Computed values

amorphous InGaZnO4, Zn atom (neighbours O at 1.99, 2.02 and 2.16 Å; H at 1.72 and 1.96 Å; nearest metal In at 2.87 Å; 1.72 Å from the defect) at an O vacancy holding two H (charge 0; as two H on metals; the missing O was bonded to 3 In and 1 Zn; nearest metals In at 1.8 Å, Zn at 2.0 Å, In at 2.2 Å, In at 2.6 Å and Ga at 3.5 Å) / LAK on r2SCAN geometries (remark: such values missed their lab check; a learned potential made the glass; includes a lasting rearrangement of the glass) / ⁶⁷Zn C_Q 34.7 MHz / quadrupolar asymmetry 0.55